1. Zr5CN4 (R-3m, No. 166): GGA-PBEsol cell volume per atom 12.0 A^3/atom
2. Ni8CrNb15O48 (P1, No. 1): r2SCAN+U cell volume per atom 11.1 A^3/atom
3. Al9O12(AsO4) (P2_1, No. 4): r²SCAN cell volume per atom 10.0 A^3/atom
4. RuB (P63/mmc): r²SCAN cell volume per atom 10.1 A^3/atom
5. TiV2Tc2 (I4/mmm, No. 139): r²SCAN cell volume per atom 14.0 A^3/atom
6. Zn5S3F4 (P21212): r2SCAN+rVV10 cell volume per atom 15.1 A^3/atom
7. Rh5AgSn2 (P4/mmm): r²SCAN cell volume per atom 15.6 A^3/atom
8. DyZnAsO (P4/nmm, No. 129): HSE cell volume per atom 17.2 A^3/atom